Calculated properties

[MACE-MPA-0 (machine-learned potential)] K2NiF4-type Ba2ZrO4, (0 0 1) surface plane, 20.2 Å slab: surface energy = 0.58 J/m²
[PET-OMat-S (machine-learned potential)] GaAlNAs [P3m1], (11-20) surface plane, 7.0 Å slab: surface energy = -0.02 J/m²
[GGA-PBEsol] InAl2GaO6 [R3]: elastic Debye temperature = 656.7 K
[GGA-PBE] ZrTiSi2 [Pmn21], (0 1 0) surface plane, 6.7 Å slab (remark: doubtful: it includes the strain energy of another functional's geometry): surface energy = 2.40 J/m²